Computed values

Crystal & Space group & System & Theory & Remark & Result \\
\hline
gas-phase dissociation Sn(iPr)(NMe2)3 → Sn(iPr)(NMe2)2 + NMe2 & - & - & B2GP-PLYP-D3(BJ)//ωB97X-D3(BJ) & not checked against measurements & bond dissociation energy at 0 K 2.53 eV \\
isolated neutral Mg–Ge diatomic system & - & lowest electronic state found, relative to the separated-atom limit & scalar-relativistic CCSD(T) & not checked against measurements & interaction energy (1.8 Å apart) 3.016 eV; interaction energy (2 Å apart) 0.775 eV; interaction energy (2.2 Å apart) -0.301 eV; interaction energy (2.4 Å apart) -0.729 eV \\
Br$_{2}$V & No. 12 & - & rev-vdW-DF2 & not checked against measurements; open d shells are described poorly without a U & harmonic free energy of formation at 200 °C (from solid V and Br2 gas at 1 bar) -0.776 eV/atom; harmonic free energy of formation at 300 °C (from solid V and Br2 gas at 1 bar) -0.722 eV/atom; harmonic free energy of formation at 400 °C (from solid V and Br2 gas at 1 bar) -0.668 eV/atom \\
cyclo[CH$_{2}$CH$_{2}$CH$_{2}$CHCH]* on Cu(111) & - & - & RPBE//rev-vdW-DF2 & the same calculation in rev-vdW-DF2 missed its lab check & adsorption energy (negative if bound) 0.44 eV; formation energy (against CH4(g) and H2(g)) 5.81 eV \\
diamond cubic Si & No. 227 & Se$_{\mathrm{Si}}$–V$_{\mathrm{Si}}$ pair, charge 0, spin 1, about C3v symmetry, nucleus: Si with 4 Si at 2.36 to 2.37 Å, 3.99 Å from the atom with the most spin, mean of 6 alike & HSE & the ground state is unsure; the isotropic part lacks core polarization & principal ²⁹Si hyperfine value (smallest in size) -10.2 MHz; principal ²⁹Si hyperfine value (middle in size) -10.5 MHz; principal ²⁹Si hyperfine value (largest in size) -16.4 MHz \\
baddeleyite (O$_{2}$Zr) & - & Cu$_{\mathrm{Zr}}$, lowest-energy configuration for each charge state & DD-r2SCAN & the spin is unsure; not checked against measurements & transition level above valence band (-1/-2) 1.71 eV; pressure coefficient of the transition level's height above the valence band (-1/-2) 26 meV/GPa; pressure coefficient of the transition level's depth below the conduction band (-1/-2) -24 meV/GPa \\
β-Si$_{3}$N$_{4}$(0001) surface with 6.0 NH$_{2}$ and 6.0 NH groups per nm² & - & N atom (in C4H12HfN2; bonded to 2 C and Hf; one of 2 alike) of the adsorbed product of the step N-H* + N-Hf(NMe2)3* → (N)2Hf(NMe2)2* + HNMe2 (earlier: Hf(NMe2)4 binds at N-H and loses NMe2 as HNMe2), at a coverage of 0.67/nm² & HSE06 ΔSCF on r2SCAN+rVV10 geometries & not checked against measurements; the product may have lower forms & core-level N 1s binding-energy shift (relative to N bonded to 2 C and Hf in gaseous Hf(NMe2)4) -1.36 eV \\
amorphous indium zinc oxide with an atomic In:Zn ratio of 1:3 & - & Zn atom (bonded to 3 O; to 4 O without the defect; 2.44 Å from the defect) at an O vacancy (charge 0; the missing O was bonded to 1 In and 3 Zn; nearest metals Zn at 1.7 Å, Zn at 1.8 Å, In at 2.0 Å, Zn at 2.4 Å and In at 3.3 Å) & r²SCAN & not checked against measurements; a learned potential made the glass; with the core hole its sign may differ & initial-state Zn 1s binding-energy shift (relative to its element's mean in the defect-free film) 0.89 eV; initial-state Zn 1s binding-energy shift (relative to the same atom without the defect) 0.79 eV \\
adsorbed H$_{2}$ on Mo(111) & - & - & optB88-vdW//rev-vdW-DF2 & the same calculation in rev-vdW-DF2 missed its lab check & adsorption energy (negative if bound) -0.19 eV \\
NiSi & No. 62 & randomly placed Si atoms on Ni sites, 12.0 defects per 100 lattice sites, i.e. 24% of the Ni sublattice & GGA-PBEsol & many defects may have changed form on relaxing; a cell changed shape, which a film might not allow & shortest distance from Ni to the nearest Ni 2.31 Å; shortest distance from Ni to the nearest Si 2.17 Å; shortest distance from Si to the nearest Si 2.37 Å \\
gaseous Si(NMe2)2(OiPr)⁺ & - & cation of: bis(dimethylamido)(isopropoxo)silicon & ωB97M-V//ωB97X-D3(BJ) & - & ground-state spin multiplicity 1 \\
gas-phase reaction SiI4 → SiI3 + I & - & - & ωB97M(2)//PBE0-D3(BJ) & - & reaction enthalpy at 298 K 275.0 kJ/mol \\